[r²SCAN] YBe3P3 in R-3: distance to the next valence band = 0.00 eV
[r²SCAN] BaNiPdGe2 in I-4m2: bulk modulus = 55 GPa
[r²SCAN+rVV10] C11H14O5 in P21: electron mass (along b) = 1.2 m_e, electron mass (at 22° from the normal to the bc plane) = 3.2 m_e, electron mass (at 5° from [10−1]) = 4.2 m_e
[r²SCAN] Hf3IrC in Cmcm: resistivity times mean free path along worst axis = 31.4 ×10⁻¹⁶ Ω m²
[r²SCAN+rVV10] C19H14Cl2N2O in P-1: electrons per atom (filled shells, N 2p) = 3.8, band centre from the valence band top (filled shells, N 2p) = -5.38 eV, electrons per atom (filled shells, Cl 3p) = 5.1, band centre from the valence band top (filled shells, Cl 3p) = -3.91 eV
[r²SCAN+rVV10] Ba4MnP4 in P42/nmc: net moment = 0.33 μB/atom
[HSE06] Li2VP2O7 in P-1: computed least direct gap = 4.31 eV
[r²SCAN] Sc4CuS2 in Cmcm: quadrupole coupling size (S) = 0.241 MHz, highest NQR line (S) = 0.122 MHz
[r²SCAN] TiVRu in Cmcm: electrons per atom (filled shells, Ti 3d) = 2.9, band centre from the Fermi level (filled shells, Ti 3d) = -1.97 eV, electrons per atom (filled shells, V 3d) = 3.9, band centre from the Fermi level (filled shells, V 3d) = -1.78 eV, electrons per atom (filled shells, Ru 4d) = 7.4, band centre from the Fermi level (filled shells, Ru 4d) = -3.04 eV
[r²SCAN] ZrRhGa in P63/mmc: energy of formation = -0.82 eV/atom
[r²SCAN] HfCuGa in P-6m2: reflectance (450 nm) = 43 %, reflectance (550 nm) = 48 %, reflectance (633 nm) = 54 %, reflectance (650 nm) = 55 %
[r²SCAN+U] Ag2CoF6 in P21/c: elastic constant (C44) = 14.1 GPa, elastic constant (C55) = 24.8 GPa, elastic constant (C66) = 8.2 GPa, elastic constant (C15) = -9.5 GPa, elastic constant (C25) = -0.7 GPa, elastic constant (C35) = -24.1 GPa
[r²SCAN] HfPtGa2 in Cmcm: computed band gap with spin-orbit coupling = 0.00 eV
[r²SCAN+rVV10] BaCaAuSb in F-43m: computed least direct gap with spin-orbit coupling = 0.85 eV
[r²SCAN] WMo4Si3 in I4/mcm: elastic constant (C11) = 472 GPa, elastic constant (C12) = 185 GPa, elastic constant (C13) = 151 GPa, elastic constant (C33) = 439 GPa, elastic constant (C44) = 113 GPa, elastic constant (C66) = 149 GPa
[r²SCAN] Am(BF4)3 in P63/m: distance to the next valence band of its spin = 0.00 eV, distance to the valence top of the other spin = 2.45 eV
[r²SCAN] YNi3Si2 in P6/mmm: bulk modulus = 165 GPa
[r²SCAN] Au3GaSn2 in I4/mmm: field gradient Vzz (Ga) = -6.78 ×10²¹ V/m², field gradient's asymmetry (Ga) = 0.00, quadrupole coupling size (Ga) = 28.0 MHz, highest NQR line (Ga) = 14.0 MHz, field gradient Vzz (Sn) = -0.63 ×10²¹ V/m², field gradient's asymmetry (Sn) = 0.00
[r²SCAN] CaAgAuZn2 in Imm2: mean interband ε2 from 800 to 2500 nm = 43
[r²SCAN] Rb3GaPb4 in Pmmn: energy of formation = -0.25 eV/atom
[r²SCAN] CeCu2Si2 in I4/mmm: permittivity at 633 nm (ε1) = 2.5, permittivity at 633 nm (ε2) = 22
[r²SCAN] LaSc5Zn6 in Immm: electrons per atom (filled shells, Zn 3d) = 9.9, band centre from the Fermi level (filled shells, Zn 3d) = -7.22 eV
[r²SCAN] Sc2Rh5Ir in Pbam: reflectance (450 nm) = 52 %, reflectance (550 nm) = 73 %, reflectance (633 nm) = 77 %, reflectance (650 nm) = 78 %
[r²SCAN] CaNiZn in P63/mmc: interband ε2 (0.5 eV) = 33, interband ε2 (0.75 eV) = 9.9, interband ε2 (1 eV) = 13, interband ε2 (1.25 eV) = 23, interband ε2 (1.5 eV) = 21, interband ε2 (2 eV) = 15